First-principles data

According to RPBE, Pᵢ in Co (space group P6₃/mmc, #194) (ferromagnetic state, most favorable site, P–Co coordination number 8) has a shortest P-Co interatomic distance of 2.03 Å and a distance from P to the nearest ideal Co lattice site of 1.42 Å.